Simulation summary

At the r2SCAN+U+rVV10 level, ordered TiI1.5Br1.5 in P-62m shows a Ti–Br nearest-neighbor distance of 2.60 Å and a Ti–I nearest-neighbor distance of 2.80 Å. At the r2SCAN level, LiEuF3 in Pm-3m shows a Li–F nearest-neighbor distance of 1.91 Å and a Eu–F nearest-neighbor distance of 2.70 Å.